Simulation summary

formula; symmetry; case; method; remark; result
ZnS; F4̄3m; slip by 1/2[1-10] on (111), in the shuffle set, under 3% tensile strain along the plane's normal, counting the work against that constant stress; LDA on r2SCAN geometries; not checked against measurements; unstable stacking fault energy (relaxed only along the normal) 993 mJ/m²
the gas-phase reaction SiMe3Br → SiMe3 + Br; -; -; a collision-limit estimate on r2SCAN-D4//PBE0-D3(BJ); not checked against measurements; "log10 of an upper bound on the high-pressure rate constant in s⁻¹ (200 °C) -28.3; log10 of an upper bound on the high-pressure rate constant in s⁻¹ (300 °C) -20.4; log10 of an upper bound on the high-pressure rate constant in s⁻¹ (400 °C) -14.9"
α-cristobalite SiO2(101) with 4.9 single silanols per nm²; -; "C atom (bonded to 2 H, C and Al; C-C 1.54 Å, C-Al 2.00 Å; one of 2 alike) of intact adsorbed Al(iBu)3, coverage 0.61 per nm²"; HSE06 ΔSCF on r2SCAN+rVV10 geometries; not checked against measurements; core-level C 1s binding-energy shift (relative to C bonded to 2 H, C and Al in gaseous Al(iBu)3) -0.63 eV
NH₃/monolayer MoS₂, freestanding; -; coverage 0.72 per nm², intact; RPA+rSE@PBEsol//r2SCAN+rVV10; "not checked against measurements; probably bound too strongly, as single excitations are large"; adsorption energy (negative if bound) -0.18 eV
In-Ga-Zn oxide (amorphous, 1:2:1 metal atomic ratio); -; "Ga atom (bonded to 4 O; 3.79 Å from the defect) at an O vacancy holding two H (charge 0; as two H on metals; the missing O was bonded to 3 In; nearest metals In at 2.1 Å, In at 2.1 Å, In at 2.1 Å, Ga at 3.2 Å and Zn at 3.7 Å)"; LAK on r2SCAN geometries; "such values missed their lab check; a learned potential made the glass; the sign means little, as η is near 1"; quadrupole coupling C_Q of ⁷¹Ga 18.2 MHz
H_i defect in amorphous In-Zn oxide, cation ratio In:Zn = 1:5; -; 150-atom sample no. 1; DFT (r2SCAN); "a learned potential made the glass; not checked against measurements"; "mean energy over all O sites, relative to the most stable form found (charge +1) 0.77 eV; standard deviation of the energy over all O sites (charge +1) 0.34 eV"
AlN; -; vacancy–H complex (Vac_N–Hᵢ), charge 0, Cs symmetry, atom: the defect's H, with 2 Al as neighbours; DFT (r2SCAN); -; bond angle Al-H-Al 139 degrees
amorphous InGaZnO4 of low density (5.53 g/cm³); -; "Ga atom (bonded to 5 O; 3.78 Å from the defect) at interstitial H (charge -1; as H on metal; nearest metals Ga at 1.6 Å, Zn at 2.0 Å, Ga at 2.6 Å, Zn at 3.1 Å and In at 3.2 Å)"; DFT (r2SCAN); "not checked against measurements; a learned potential made the glass; usually not the lowest form at this charge; without the cell's charged background, about 0.2 eV higher per unit of positive charge; with the core hole its sign may differ"; "initial-state Ga 1s binding-energy shift (relative to its element's mean in the defect-free film) -0.40 eV; initial-state Ga 1s binding-energy shift (relative to the same atom without the defect) -0.25 eV"
otherwise H-covered Ge(001) with a (2×1) reconstruction; -; reaction Si2H6(g) → SiH3* + SiH3* (dissociative adsorption) at the two atoms of one dimer (bare Ge and bare Ge), 2.56 nm² cell; transition-state theory on RPBE//r2SCAN+rVV10; r2SCAN+rVV10 missed its lab check on barriers; "log10 of the rate of crossing the barrier in s⁻¹ (from the gas at 1 Torr, per free site, 300 °C) -6.3; log10 of the rate of crossing the barrier in s⁻¹ (from the gas at 1 Torr, per free site, 400 °C) -5.2; log10 of the rate of crossing the barrier in s⁻¹ (from the gas at 1 Torr, per free site, 500 °C) -4.3"
transition state of the gas-phase reaction CoCp(CO)2 + SiH(NH2)3 → CoH(CO)2 + Si(NH2)3(cyclo[CHCHCHCHCH]); -; "triplet path; second reactant: a molecular model of a hydride on nitride; surface modeled: silicon nitride"; ωB97X-D3(BJ); another of the model's groups binds in the highest saddle, which may lie too low; "C-Si Mayer bond order (additional bond between the two reactants) 0.16; total Hirshfeld charge on the first reactant's atoms 0.01 e; net spin population on the first reactant's atoms 1.88"
HO₂⁻-induced Si–O scission in SiF₃-OSiH₃ (a cluster mimicking SiO₂) in aqueous medium via a pathway that preserves the reagent's O–O bond; -; 3 further explicit waters, etchant at 1 mol/L, associative path; DLPNO-CCSD(T)/CBS//B3LYP-D4 plus ωB97M-V/SMD solvation; this method missed its lab check; "Gibbs energy barrier at 25 °C (largest rise from the reactants or any minimum reached first, even off the path) 74.0 kJ/mol; log10 of the Eyring rate per bond in s⁻¹ (25 °C, 1 mol/L of etchant) -0.2"
0.5 ML O(3-fold hollow)/Mo(110)-(2×1); -; "surface Mo atom (bonded to 2 O and 10 Mo, and to N of the adsorbate; 1.1 Å below the adsorbate-free surface's top heavy atom) beside intact adsorbed Hf(NMe2)4, coverage 0.89 per nm²"; PBEsol ΔSCF on r2SCAN+rVV10 geometries; "its lab check passed, but had no case like this; partly dissociated, with a bond stretched by over 18%; at best metastable, as a reacted form is lower"; "core-level Mo 3d5/2 binding energy (from the Fermi level, calibrated to one measured line) 228.33 eV; core-level Mo 3d5/2 binding-energy shift (relative to the substrate's own line) 0.43 eV"
bare Si(100), with buckled dimers (p(2×2)); -; "surface Si atom (bonded to 3 Si, and to Ge of the adsorbate; 0.4 Å below the adsorbate-free surface's top heavy atom) beside reacted GeCl4 (split into Cl2Ge (on Si) and 2 × Cl (on Si)), coverage 0.85 per nm²"; PBEsol ΔSCF on r2SCAN+rVV10 geometries; "its lab check passed, but had no case like this; other products may be lower"; "core-level Si 2p3/2 binding energy (from the vacuum level of the adsorbate-free surface, calibrated to one measured line) 104.30 eV; core-level Si 2p3/2 binding-energy shift (relative to the substrate's own line) -0.04 eV"
gas-phase reaction VCp2 → VCp + Cp; -; -; ωB97M-V//PBE0-D3(BJ); not checked against measurements; "bond dissociation enthalpy at 298 K 503.1 kJ/mol; Gibbs energy of reaction at 298 K and 1 bar 442 kJ/mol; Gibbs energy of reaction at 500 K and 1 bar 399 kJ/mol; Gibbs energy of reaction at 700 K and 1 bar 357 kJ/mol"
In-Ga-Zn oxide (amorphous, 4:1:1 metal atomic ratio); -; "In atom (neighbours O at 2.05, 2.14, 2.16 and 2.25 Å; nearest metal In at 3.38 Å; 1.98 Å from the defect) at an O vacancy (charge +1; the missing O was bonded to 2 In and 1 Ga; nearest metals In at 1.9 Å, In at 2.0 Å, Ga at 2.8 Å, In at 3.2 Å and In at 4.0 Å)"; HSE06 on r2SCAN geometries; "not checked against measurements; a learned potential made the glass; it may ionize in a larger cell; this method's Ga and In couplings were 30 to 70% too small in two measured radicals; the isotropic part lacks core polarization; this form is never the stable one in HSE06"; "isotropic ¹¹⁵In hyperfine coupling 1617 MHz; principal ¹¹⁵In hyperfine value (smallest in size) 1561 MHz; principal ¹¹⁵In hyperfine value (middle in size) 1563 MHz; principal ¹¹⁵In hyperfine value (largest in size) 1726 MHz"
gaseous SiF2BrI; -; name: bromodifluoroiodosilane; binary-encounter-Bethe (BEB) theory on Hartree-Fock orbitals with an ωB97M-V threshold; not checked against measurements; "total electron-impact ionization cross section at 100 eV 11.7 Å²; total electron-impact ionization cross section at 200 eV 9.24 Å²; total electron-impact ionization cross section at 500 eV 5.46 Å²; total electron-impact ionization cross section at 1000 eV 3.32 Å²"